r²SCAN run on indium gallium oxide (amorphous, 1 In per 1 Ga), Ga atom (bonded to 5 O; 3.32 Å from the defect) at an O vacancy (charge 0; the missing O was bonded to 3 In and 1 Ga; nearest metals Ga at 1.8 Å, In at 1.8 Å, In at 2.2 Å, In at 2.5 Å and Ga at 3.3 Å) (remark: such values missed their lab check; a learned potential made the glass) finished: ⁷¹Ga QCC (C_Q) = -19.2 MHz, electric-field-gradient (EFG) asymmetry η = 0.31
RPBE//rev-vdW-DF2 run on reaction AlH2(Me-amd)* → AlH2* + Me-amd* on Al-terminated θ-CuAl2(001), Me-amd: N,N'-dimethylacetamidinate (remark: this method puts whole depositions too far uphill) finished: energy of reaction with all species adsorbed separately = -0.37 eV
scalar-relativistic Hartree-Fock run on pair of neutral Mg and Rh atoms in vacuum, lowest-energy electronic solution found, vs. two non-interacting atoms (remark: not checked against measurements) finished: potential energy of interaction with the atoms 1.1 Å apart = 59.82 eV, potential energy of interaction with the atoms 1.2 Å apart = 38.82 eV, potential energy of interaction with the atoms 1.3 Å apart = 25.44 eV, potential energy of interaction with the atoms 1.4 Å apart = 16.95 eV, potential energy of interaction with the atoms 1.5 Å apart = 11.56 eV, potential energy of interaction with the atoms 1.6 Å apart = 7.808 eV
r²SCAN run on wurtzite AlN co-doped with In (16.7% of cation sites) and Y (16.7% of cation sites), fully relaxed, single Al32In8Y8N48 SQS, single domain (remark: not checked against measurements) finished: piezoelectric modulus e33 = 1.60 C/m², piezoelectric modulus e31 = -0.64 C/m², piezoelectric modulus e15 = -0.40 C/m², e31,f = -1.29 C/m²
r²SCAN run on SiO2 on biaxially strained Si0.75Ge0.25(001) (in-plane lattice constant of Si), Si dangling bond (backed by two Si and one Ge, a model of the Pb1 centre) near the interface, 1.0 Å into the Si0.75Ge0.25 from interface 1, total charge 0, reaction: Si-H + H′2 → Si-H′ + HH′ (remark: one path at one site in one model; only H's modes are counted; the same calculation in HSE06 missed its lab check) finished: zero-point energy correction to the forward activation energy, with hydrogen = -0.019 eV, ΔE_ZPE‡ (forward, D) = -0.014 eV, zero-point energy correction to the reverse barrier for hydrogen = 0.023 eV, ΔZPE of the reverse barrier with deuterium = 0.016 eV, ZPE correction to the reaction energy (H) = -0.042 eV, difference in zero-point energy between products and reactants, with deuterium = -0.030 eV
optB88-vdW//rev-vdW-DF2 run on Me-amd adsorbed on Al/Ni-terminated NiAl(110) precovered with 12.8 Al per nm², 0.94 nm² cell, Me-amd: N,N'-dimethylacetamidinate (remark: the same calculation in rev-vdW-DF2 missed its lab check on clean surfaces) finished: formation energy relative to CH4(g), NH3(g) and H2(g) = 2.70 eV, shift in adsorption energy vs. the clean surface (positive if weaker) = -0.27 eV
ωB97M(2)//PBE0-D3(BJ) run on gas-phase reaction CuCp(CNMe) → CuCp + CNMe, CNMe: methyl isocyanide (remark: this method missed its lab check) finished: bond strength as the dissociation enthalpy at T = 298 K = 243.2 kJ/mol
CCSD(T)//ωB97X-D3(BJ) run on reaction TiOBr(g) + e⁻ → TiO⁺(g) + Br(g) + 2e⁻ (remark: not checked against measurements; some of this molecule's thresholds have a large triples correction) finished: thermochemical threshold Eth(0 K) = 10.87 eV
HSE06 on r²SCAN geometries run on amorphous In-Ga-Zn-O (In:Ga:Zn = 1:3:2), Zn atom (bonded to 4 O; 2.40 Å from the defect) at interstitial H (charge -1; as a hydroxyl; nearest metals Zn at 2.4 Å, Zn at 2.5 Å, Ga at 2.5 Å, Zn at 2.8 Å and In at 3.1 Å) (remark: such values missed their lab check; a learned potential made the glass; metals trap two of the electrons, and in HSE06 such forms are almost never as stable as charge +1; includes a lasting rearrangement of the glass; the sign means little, as η is near 1) finished: electric quadrupole interaction constant C_Q(⁶⁷Zn) = -17.5 MHz
PBEsol ΔSCF on r²SCAN+rVV10 geometries run on bare Rh(111), C atom (in C2H6ClSi; bonded to 3 H and Si; one of 2 alike) of reacted SiMe2Cl2 (split into C2H6ClSi (on Rh) and Cl (on Rh)), coverage 1.01 per nm² (remark: not checked against measurements; other products may be lower) finished: core-level C 1s binding-energy shift (relative to C bonded to 3 H and Si in gaseous SiMe2Cl2, after adding the adsorbate-free surface's work function) = -1.73 eV
rev-vdW-DF2 run on interstitial carbon just below the silicon-terminated (111) surface of C54-phase TiSi2, axes a < b < c, 1.5 C atoms/nm², most stable site up to 2.15 Å deep (remark: the clean surface is partly reconstructed; a host atom moved far off its site) finished: lowest of the three vibrational frequencies of C (host atoms fixed) = 254 cm^-1, C local vibrational mode (LVM) frequency, middle of three, host frozen = 454 cm^-1, highest of the three vibrational frequencies of C (host atoms fixed) = 758 cm^-1
PBE0-D3(BJ)/SMD//B3LYP-D4 run on aqueous Si-C scission with F⁻ as the etching species (Si(NH2)3-CH2SiH3 cluster for SiCN), 3 additional explicit water molecules, 1 M etchant, associative mechanism (remark: this method missed its lab check) finished: Gibbs free energy of the reactant complex relative to the separated reactants at 25 °C = 23.0 kJ/mol, G(TS1) − G(separated reactants) for Si–F formation at 25 °C = 73.2 kJ/mol, Gibbs free energy of the intermediate (adduct) relative to the separated reactants at 25 °C = 57.7 kJ/mol, ΔG of TS2 vs. separated reactants (Si–C cleavage + H transfer, 25 °C) = 146.7 kJ/mol, ΔG of the product complex vs. separated reactants (25 °C) = -34.0 kJ/mol